DFT results

According to MACE-MPA-0+D3(BJ) (machine-learned potential), orthorhombic ordered Sn0.5Ge0.5O2 (Pmmm) has a cell volume per atom of 11 Å3/atom.